Simulation summary

hexagonal Al1 Co3 Nb2 [P63/mmc] by MACE-MPA-0 (machine-learned potential) => Voigt–Reuss–Hill shear modulus 71.61 GPa, E_Hill 191.8 GPa, C11 327.6 GPa, C12 126.5 GPa, C13 146.0 GPa, C33 299.4 GPa
Sc4FeGa, (010) film, about 12 Å thick (on the ordered crystal's own axes), with Ti for the outermost Sc by MS-PBEl => E_vac − EF 3.60 eV
Ga3Al2P5 [Imm2] by hybrid DFT (HSE06) => mean atomic volume 20.5 Å^3/atom
orthorhombic ruthenium diboride by PBEsol+DMFT => largest long-lived d-shell local moment in the paramagnetic state 0.034 Bohr magnetons, largest instantaneous d-shell magnetic moment 1.503 Bohr magnetons
rhombohedral Ba1 O6 Pb1 Zr2 [R3] by SevenNet-l3i5 (machine-learned potential) => Voigt–Reuss–Hill shear modulus 29.72 GPa, E_Hill 77.67 GPa, highest Gamma-point phonon wavenumber of the calculated cell 624.8 1/cm, mixing energy relative to PbZrO3 and BaZrO3 in the R-3 structure -0.329 meV per atom, ν_VRH 0.307, longitudinal wave velocity of the polycrystalline aggregate 4.143 km/s
Sr2ZnPAs [Cmc21], (100) surface, 6.3 Å film by HISS => computed energy gap 0.90 eV
Mn5Al8 [R3m], Cu substituting for Al (next to 8 Al and 4 Mn), 1 in 16 by DFT (PBEsol) (remark: doubtful) => unit cell dimension a 12.42 Å, c-axis lattice parameter 7.619 Å, ⟨dNN⟩ (dopant site, 12-fold coordination) 2.604 Å, change in average atomic volume -0.756 %
hexagonal Co3 Cu1 Ni3 [P63/m] by DFT (r2SCAN) => unit cell dimension a 6.568 Å, c-axis lattice parameter 4.031 Å, ρ_calc 9.183 g/cc, average nearest-neighbor distance 2.459 Å, minimum interatomic distance 2.453 Å
Mg4NiAu2 [R-3m], (10-10) surface, 3.9 Å film by hybrid DFT (HSE06) => computed energy gap 0.00 eV
monoclinic Cd1 Mg1 Te2 [Cm], (010) face, film thickness 11.4 Å by BLYP (remark: doubtful: it includes the strain energy of another functional's geometry) => surface energy σ 0.24 J/m2
orthorhombic Co1 Cr1 Fe1 O4 [Imma], Pb_Fe, sublattice concentration 1/4 by PBEsol+DMFT (remark: not the ground state) => largest long-lived d-shell local moment in the paramagnetic state 4.770 Bohr magnetons, largest instantaneous d-shell magnetic moment 4.793 Bohr magnetons
La8Au6LiCu [Fmm2] by DFT (r2SCAN) => computed energy gap 0.00 eV